Calculated properties

Co2InGe2 in P-3m1
functional: DFT (PBEsol)
ab-plane ρ × λ: 14.68 10⁻¹⁶ Ω m²
ρλ along the c-axis: 39.12 10⁻¹⁶ Ω m²
ν_H: 0.345
longitudinal sound speed in the polycrystalline material: 4.846 km/s
v_t (polycrystal): 2.358 km/s
Θ_D (elastic): 320.5 K

Rb2TeBr4I2 in #12
functional: r2SCAN meta-GGA
m_e*: 0.47 m₀